DFT results

When Pb4BiSbBr2 (P2/m) is calculated with HSE06 hybrid DFT, the theoretical Eg is 0.0 eV.
We ran PBEsol0 on Se₈Sn₃Zr (P-3m1) (strained +2.25% in shear between [11-20] and [0001]) and found that its theoretical Eg is 1.5 eV.
We ran evGW0@r²SCAN on Ba₂HgS₃ (Pnma) and found that its theoretical Eg is 2.6 eV.
We ran HSE06 hybrid DFT on GaInO₈V₂ (P-1) and found that its theoretical Eg is 3.3 eV.
We ran r2SCAN meta-GGA on Br₆GaW (F-43m) and found that its theoretical Eg is 0.0 eV.
We ran EV93 on C₆H₁₈SSi₂ (C2/c) (external pressure of 6 GPa) and found that its theoretical Eg is 5.6 eV.
We ran TASK on AlFeH₆Na (P312) ((0001) plane strained biaxially by -0.75%) and found that its theoretical Eg is 2.0 eV.
We ran DFT (PBEsol) on CaMg5Ga2 (Immm) and found that its theoretical Eg is 0.0 eV.